{"compound": "cubic BAs", "system": "arsenic-on-boron antisite complexed with silicon substituting for boron, minimum-energy configuration at every charge state", "method": "HSE06", "remark": "the pair may not be bound; it may have changed its form; not checked against measurements", "strain-induced change in formation energy of the defect in charge state +1 with the Fermi level at the valence band maximum, most favourable orientation, (001) biaxial strain of -2% [meV]": 868, "strain-induced change in formation energy of the defect in charge state +1 with the Fermi level at the valence band maximum, most favourable orientation, (001) biaxial strain of +2% [meV]": -765, "strain-induced shift in formation energy for the lowest-energy defect orientation, uniaxial stress along [110], +1% strain, q = +1, E_F = E_VBM [meV]": -244}
{"compound": "all-amorphous ZrO2-on-Al2O3 stack", "system": "O atom (bonded to 1 Al at 1.86 Å and 2 Zr at 2.09 to 2.14 Å; 0.3 Å from the defect's centre; 0.1 Å into the amorphous ZrO2 from the interface) at an O vacancy (charge +2; 0.1 Å into the amorphous Al2O3 from the interface) in a stack", "method": "PBEsol ΔSCF on HSE06 geometries", "remark": "atoms' shifts narrowly missed their lab check; one small model of the interface; includes a wider rearrangement of the stack; atoms move off their sites; the defect has rebonded away from its first site", "O 1s binding energy shift with respect to the same atom without the defect [eV]": 1.39, "O 1s initial-state shift referenced to the same atom without the defect [eV]": 1.02, "final-state (screening) contribution to the O 1s binding energy shift relative to the same atom in the defect-free structure [eV]": 0.37}
{"compound": "In2O3 (amorphous)", "system": "reaction In-O + H2 → In-H + H-O of one molecule with one In-O bond, one typical reaction site, bond length 2.11 Å, first shell of the attacked In: 5 O, of the leaving O: 4 In at 99°, 117° and 126° to the bond", "method": "r2SCAN on r2SCAN+rVV10 geometries", "remark": "not checked against measurements; a learned potential made the glass; other bonds change too; the search is unsure in glasses with a metal", "encounter complex energy relative to the infinitely separated molecule and glass [eV]": 1.49}
{"compound": "InAlP2", "space_group": "P-4m2", "system": "tin substituting for aluminum", "method": "DD-RSH-CAM", "remark": "a lower state may be missing; a charge may not be stable; a further charge may be stable; this method missed its lab check", "lowest stable charge state q [e]": -1}
{"compound": "cubic GaSb", "system": "antimony-site vacancy, total magnetization (μB): 1 for q = 0, 0 for q = -1", "method": "DD-r2SCAN", "remark": "one charge is never the lowest (negative U); the same atoms are lower as another defect; one vibration describes it poorly; from an extrapolated curve; such barriers missed their lab check, and real ones can be far lower", "E_b (Marcus), electron capture, q = 0 [eV]": 0.00, "classical hole-capture energy barrier from the crossing of the configuration-coordinate curves, initial charge -1 [eV]": 0.01, "Marcus barrier for hole capture in charge state -1 [eV]": 0.00}
{"compound": "HBr/NiO(100) adsorption system with a bare substrate", "system": "coverage 0.73 per nm², reacted: split into Br (on Ni) and H (on O), 1 Br-H bond opened", "method": "r2SCAN+rVV10", "remark": "no Hubbard U", "nonlocal vdW term of the adsorption energy [eV]": -0.17}
{"compound": "tetragonal SrTiO3", "space_group": "I4/mcm", "system": "Ru on Ti's site, charge +1, spin 3/2, about C1 symmetry, nucleus: Sr with 12 O at 2.66 to 2.85 Å, 3.4 Å from the atom with the most spin, mean of 3 alike", "method": "PBEsol on HSE06 geometries", "remark": "some of the distortion may be the host's own", "⁸⁷Sr quadrupolar coupling constant C_Q [MHz]": 5.13, "∫(ρ↑ − ρ↓) dV over the atom's Voronoi cell [electrons]": 0.004}
{"compound": "In-Zn-O in the amorphous phase (In:Zn at. ratio 5:1)", "system": "In atom (bonded to 5 O; 3.07 Å from the defect) at interstitial H (charge -1; as a hydroxyl; nearest metals Zn at 2.5 Å, Zn at 2.7 Å, In at 2.8 Å, In at 2.8 Å and In at 2.9 Å)", "method": "HSE06 on r2SCAN geometries", "remark": "such values missed their lab check, which had only other elements; a learned potential made the glass; it may ionize in a larger cell; metals trap two of the electrons, and in HSE06 such forms are almost never as stable as charge +1", "C_Q (e²qQ/h) of ¹¹⁵In [MHz]": 219}